Simulation summary

Compound; Space group; Case; Theory; Electron work function [eV]
inverse Heusler Fe₂CoAl (1 1 0); -; 6.0 Å film; optB88-vdW; 4.68
WIr2Ga; -; (110) film, about 10 Å thick, with In for the outermost Ga; HSE06; 4.59
VPd2NiGe2; P21/m; (100) surface, 6.2 Å film; PBEsol; 4.68
V₂GaC (11-20); R-3m, #166; 8.7 Å film; r2SCAN; 3.97
HfZrCN (11-20); P3m1, #156; 4.8 Å film; PBEsol; 3.49
IrCo5; Cm; (010) surface, 3.8 Å film; HSE06; 4.47
YCuP; -; film with its surfaces parallel to the (11-20) planes, about 8 Å thick (on the ordered crystal's own axes), with Au for the outermost Cu; r2SCAN; 4.67
MnBiSe₂Br; -; film with its surfaces parallel to the (001) planes, about 13 Å thick, with As for the outermost Bi; PBEsol; 4.90